Simulation summary

- C6H16O14 (#2), at 1 gigapascals: HSE06+D3 lattice constant a 6.047 Å, lattice constant b 6.827 Å, lattice constant c 7.154 Å, density 2.060 g/cm³, mean distance to the nearest neighbour 1.049 Å, shortest distance from H to its first shell of neighbours 0.972 Å
- Zn3Al3Si2TaO14 (#150): DFT-HSE06 lattice constant a 7.736 Å, lattice constant c 4.742 Å, density 4.988 g/cm³, mean distance to the nearest neighbour 1.755 Å
- Cu4TaMg (#216): DFT-r2SCAN lattice constant a 6.880 Å, density 9.370 g/cm³, mean distance to the nearest neighbour 2.571 Å, shortest distance from Ta to its first shell of neighbours 2.852 Å, longest distance from Ta to its first shell of neighbours 2.979 Å
- Al3CoPtRu (#99): DFT-PBEsol lattice constant a 2.987 Å, lattice constant c 8.680 Å, density 9.347 g/cm³, mean distance to the nearest neighbour 2.524 Å, shortest distance from Co to its first shell of neighbours 2.469 Å, longest distance from Co to its first shell of neighbours 2.987 Å